Compound & System & Functional & Remark & Nuclear quadrupole coupling constant C_Q of ¹⁷O [MHz] \\
\hline
amorphous InGaZnO4 with a low mass density of 5.24 g cm⁻³ & O atom (bonded to 2 In and 1 Ga at 1.84 to 2.09 Å), defect-free, melt-quenched sample 6 & HSE06 on r2SCAN geometries & such values missed their lab check; a learned potential made the glass & 2.95 \\